[LAK ΔSCF on r2SCAN geometries] a-InGaZnO₄ (low density, 4.75 g/cc), Ga atom (with a share of the trapped electrons; neighbours O at 1.84, 1.89 and 1.92 Å; nearest metal In at 2.62 Å; 3.68 Å from the defect) at interstitial H (charge -1; as a hydroxyl; nearest metals Ga at 2.4 Å, Zn at 2.5 Å, In at 2.5 Å, Zn at 3.0 Å and In at 3.0 Å) (remark: not checked against measurements; a learned potential made the glass; it may ionize in a larger cell; metals trap two of the electrons, and in HSE06 such forms are almost never as stable as charge +1; without the cell's charged background, about 0.2 eV higher per unit of positive charge): Ga 2p core-level binding energy shift relative to the Ga average in the defect-free film = -0.99 eV